DFT results

HSE06 gives NaCl-type CdS (pressurized to 5 GPa) a computed VBM–CBM gap of 1.2 eV. In the lab, CdS (P63mc) at ambient pressure shows a band gap of 2.4 eV (295 K).

B3PW91 predicts that trigonal Al4 As5 In2 Sb1 (#156) (pressurized to 8 GPa) has a computed VBM–CBM gap of 1.6 eV.

HSE03 predicts that orthorhombic Cd1 Fe2 O4 (#74) has a magnetic moment per atom of 0.0 μ_B/atom.

PET-OMAD-S (machine-learned potential) gives monoclinic Cd1 Hg1 Pb1 S4 Zn1 (#8) a volume of 25 A^3/atom.

LAK gives Th4N2Bi2SO (C222) a volume of 25 A^3/atom.

PBEsol gives rhombohedral Ba3 Bi4 O9 (#155) (remark: doubtful) an electron band mass of 0.38 m0.

r2SCAN gives rhombohedral Al5 As3 N2 (#160) a formation energy of -0.6 eV per atom.

LDA gives orthorhombic Fe3 Mn5 (#65) a near-Fermi-level density of states (DOS, window half-width ≈ 0.2 eV) of 1.491 states/eV per atom and a maximum local spin moment of 0.000 μ_B.